First-principles data

- monoclinic ZrO<sub>2</sub>, complex of an O interstitial and Nb substituting for Zr, charge -2, spin 1/2, about C1 symmetry, nucleus: O with 2 Zr at 2.05 to 2.08 Å and 1 Nb at 2.14 Å, 2.14 Å from the atom with the most spin: HSE06 ¹⁷O principal hyperfine coupling constant (smallest in magnitude) 1.91 MHz, oxygen-17 hyperfine interaction tensor eigenvalue with the middle absolute value 4.39 MHz, principal component of A(¹⁷O) with the largest absolute value -4.41 MHz, core correction A<sub>1c</sub> to the ¹⁷O Fermi-contact hyperfine coupling -0.03 MHz
- N on O's site near the interface of amorphous HfO2 on amorphous In3GaZn2O8, 6.4 Å into the amorphous In3GaZn2O8 from interface 1, at a site bonded to 1 Ga + 2 In + 1 Zn: HSE06 (remark: one site in one model; its depth differs with its charge) net spin moment of the cell at charge +5 0.00 Bohr magnetons, shortest interatomic distance from the N atom to a bonded neighbour, O, charge state +5 1.210 Å, atomic charge of N in the intrinsic atomic orbital basis, charge state +5 0.30 e